DFT results

RPBE//rev-vdW-DF2 predicts that H2O adsorbed on Ru(10-15) precovered with 1.8 (EtCp) per nm² (1.69 nm² cell) (remark: the same calculation in rev-vdW-DF2 missed its lab check on clean surfaces; the clean surface's cell may differ in width) has a change in adsorption energy from the clean surface (positive if weaker) of 0.34 eV. RPBE//rev-vdW-DF2 predicts that AlH3(N(CH3)3) adsorbed on Al/Co-terminated CoAl(110) precovered with 6.6 Cl per nm² (0.91 nm² cell) (remark: the same calculation in rev-vdW-DF2 missed its lab check on clean surfaces; the layer rearranges into a higher form than its reference, and a lower one may exist; it may split as it lands) has a change in adsorption energy from the clean surface (positive if weaker) of 0.94 eV.